compound, space group, case, theory, defect formation energy [eV]
In6N2P3Sb, "Pm, monoclinic", "neutral nitrogen-site vacancy (site 1 of 2), 24-atom supercell, referenced to the pure elements", r2SCAN meta-GGA, 0.14